SnGeSi2O8 (Cmmm), biaxial ε∥ = +1.6%, (001) plane / MACE-MPA-0 (machine-learned potential) / strain energy Es: 5.592 meV atom⁻¹ / average in-plane normal stress (+ tensile, − compressive): 5.630 GPa
Pb2Sc2CP2 (P-6m2) / GGA-PBE / heat of formation: -0.15 eV/atom
α-cristobalite SiO2 (P43212) / GGA-PBEsol / CBM effective mass: 0.53 m0; vs lab value: SiO2 (amorphous): electron mass 0.5 m_e (film, tunnelling effective mass, thermally grown thin oxide, Fowler-Nordheim tunnelling)
intermetallic PdNi6Al (P4/mmm), biaxial ε∥ = -0.8%, (001) plane / PET-OMat-S (machine-learned potential) / strain energy Es: 0.984 meV atom⁻¹ / average in-plane normal stress (+ tensile, − compressive): -1.731 GPa
ruthenium nickel silicide RuNiSi4 (R-3m) / SCAN / electronic density of states near the Fermi level (within about 0.2 eV): 0.334 states/eV per atom
In2B4NSb5 (P3m1) / GGA-PBEsol / crystal density: 6.268 g/cm3 / mean NN distance: 2.239 Å / length of lattice vector a: 3.338 Å / c: 24.59 Å / B-site bond distance averaged over the first neighbor shell: 2.105 Å
tantalum ruthenium nitride TaRuN2 (P3m1) / GGA-PBEsol / electronic density of states near the Fermi level (within about 0.2 eV): 0.368 states/eV per atom / ⟨vF⟩: 5.480 10⁵ m/s
WMoN2 (P3m1) / GGA-PBE / cell volume per atom: 10.2 Å3/atom